[DFT (r2SCAN)] zinc blende GaAs, complex of an arsenic antisite on the gallium site and a magnesium-on-gallium substitution, in the q = -1 charge state (remark: such values missed their lab check, which had only other elements; one k-point can split like atoms by about 0.3 eV): average change in gallium 2p binding energy from its perfect-crystal value for 2 atoms 3.5 Å from the defect center (initial-state approximation) = -0.35 eV, average change in gallium 2p binding energy from its perfect-crystal value for 2 atoms 5.2 Å from the defect center (initial-state approximation) = -0.13 eV, average change in gallium 2p binding energy from its perfect-crystal value for 2 atoms 5.4 Å from the defect center (initial-state approximation) = -0.28 eV, initial-state Ga 2p core-level binding energy shift relative to the pristine crystal for an atom 5.9 Å from the defect center = -0.13 eV